Computed values

1. 4H-SiC(0001), with one OH on each top Si atom, band of the rock of CH3 bonded to Si (mixed with the Si-O stretch of OH bonded to Si; the highest in wavenumber of 3 such; 3 modes per cell) at the reacting site after the step O-H* + SiMe3(NMe2) → O-SiMe3* + HNMe2, 1.0 nm² cell: r2SCAN+rVV10 (remark: not checked against measurements; an idealized termination; the product may have lower forms) infrared band strength per cell for out-of-plane polarisation 23 km/mol
2. CHC(CF$_3$)(O)O(ads) → CF$_3$C(O)O(ads) + CH(ads) on Ir(100): optB88-vdW//rev-vdW-DF2 (remark: the same calculation in rev-vdW-DF2 missed its lab check) E$_{TS}$ − E$_{IS}$, with the adsorbed reactant as initial state 0.57 eV